rev-vdW-DF2 run on reaction Ru(PhEt)(chd)(g) + 5/2 CH3OH(g) → Ru(s) + 7 C2H4(g) + 5/2 CO(g), PhEt: ethylbenzene, chd: 1,3-cyclohexadiene (remark: this method missed its lab check, putting depositions too far uphill) finished: electronic energy of reaction = 5.58 eV, Gibbs free energy of reaction at 200 °C and 1 bar partial pressure of each gas = 0.14 eV, Gibbs free energy of reaction at 300 °C and 1 bar partial pressure of each gas = -0.86 eV, Gibbs free energy of reaction at 400 °C and 1 bar partial pressure of each gas = -1.85 eV
r²SCAN+rVV10//rev-vdW-DF2 run on the reaction Ir(C2H4)2(acac)(g) + 47/4 O2(g) → Ir(s) + 9 CO2(g) + 15/2 H2O(g), acac: acetylacetonate (remark: this method missed its lab check, putting depositions too far uphill) finished: electronic energy of reaction = -49.08 eV, Gibbs free energy of reaction at 200 °C and 1 bar partial pressure of each gas = -51.09 eV, Gibbs free energy of reaction at 300 °C and 1 bar partial pressure of each gas = -51.56 eV, Gibbs free energy of reaction at 400 °C and 1 bar partial pressure of each gas = -52.03 eV
optB88-vdW//rev-vdW-DF2 run on reaction Mo(PhMe)2(g) + 3 H2(g) → Mo(s) + PhMe(g) + 7/2 C2H4(g) (remark: this method missed its lab check, putting depositions too far uphill) finished: electronic energy of reaction = -0.15 eV, Gibbs free energy of reaction at 200 °C and 1 bar partial pressure of each gas = -0.93 eV, Gibbs free energy of reaction at 300 °C and 1 bar partial pressure of each gas = -1.16 eV, Gibbs free energy of reaction at 400 °C and 1 bar partial pressure of each gas = -1.39 eV
r²SCAN+rVV10//rev-vdW-DF2 run on the reaction Ta(N(CH3)2)5(g) + Si2Cl6(g) + 1/2 H2(g) → TaSi2(s) + 5 HCN(g) + 5 CH4(g) + 6 HCl(g) (remark: this method missed its lab check, putting depositions too far uphill) finished: electronic energy of reaction = 11.40 eV, Gibbs free energy of reaction at 200 °C and 1 bar partial pressure of each gas = 0.60 eV, Gibbs free energy of reaction at 300 °C and 1 bar partial pressure of each gas = -1.37 eV, Gibbs free energy of reaction at 400 °C and 1 bar partial pressure of each gas = -3.34 eV
rev-vdW-DF2 run on overall reaction TiCl4(g) + 4 SiH2I2(g) = TiSi2(s) + 2 SiCl2(g) + 8 HI(g) (remark: this method missed its lab check, putting depositions too far uphill) finished: electronic energy of reaction = 7.66 eV, Gibbs free energy of reaction at 200 °C and 1 bar partial pressure of each gas = 4.19 eV, Gibbs free energy of reaction at 300 °C and 1 bar partial pressure of each gas = 3.56 eV, Gibbs free energy of reaction at 400 °C and 1 bar partial pressure of each gas = 2.92 eV
RPBE//rev-vdW-DF2 run on the reaction Rh(acac)(cod)(g) + 1/18 (CH3)3CNH2(g) → Rh(s) + 25/18 CH3CCH(g) + CH2CO(g) + 3 C2H4(g) + 1/18 HCN(g) + CO(g), acac: acetylacetonate, cod: 1,5-cyclooctadiene (remark: this method missed its lab check, putting depositions too far uphill) finished: electronic energy of reaction = 5.17 eV, Gibbs free energy of reaction at 200 °C and 1 bar partial pressure of each gas = 0.00 eV, Gibbs free energy of reaction at 300 °C and 1 bar partial pressure of each gas = -0.96 eV, Gibbs free energy of reaction at 400 °C and 1 bar partial pressure of each gas = -1.91 eV
r²SCAN+rVV10//rev-vdW-DF2 run on reaction 3/2 RuSi(s) + SiH3Cl(g) → 3/4 Ru2Si3(s) + 1/4 SiCl4(g) + 3/2 H2(g) (remark: not checked against measurements) finished: electronic energy of reaction = -0.55 eV, Gibbs free energy of reaction at 200 °C and 1 bar partial pressure of each gas = -0.85 eV, Gibbs free energy of reaction at 300 °C and 1 bar partial pressure of each gas = -0.91 eV, Gibbs free energy of reaction at 400 °C and 1 bar partial pressure of each gas = -0.97 eV
r²SCAN+rVV10//rev-vdW-DF2 run on reaction Co(iPr-amd)2(g) + 2 SiH4(g) → CoSi2(s) + 2 CH3CCH(g) + 4 CH3CN(g) + C2H4(g) + 9 H2(g), iPr-amd: N,N'-diisopropylacetamidinate (remark: this method missed its lab check, putting depositions too far uphill) finished: electronic energy of reaction = 10.37 eV, Gibbs free energy of reaction at 200 °C and 1 bar partial pressure of each gas = -0.41 eV, Gibbs free energy of reaction at 300 °C and 1 bar partial pressure of each gas = -2.28 eV, Gibbs free energy of reaction at 400 °C and 1 bar partial pressure of each gas = -4.16 eV
rev-vdW-DF2 run on reaction 3 [AlH(CH3)2]2(g) + 1/2 [ScCl3]2(g) → Al3Sc(s) + 3 Al(CH3)2Cl(g) + 6 CH4(g) (remark: this method missed its lab check, putting depositions too far uphill) finished: electronic energy of reaction = -2.27 eV, Gibbs free energy of reaction at 200 °C and 1 bar partial pressure of each gas = -5.01 eV, Gibbs free energy of reaction at 300 °C and 1 bar partial pressure of each gas = -5.64 eV, Gibbs free energy of reaction at 400 °C and 1 bar partial pressure of each gas = -6.24 eV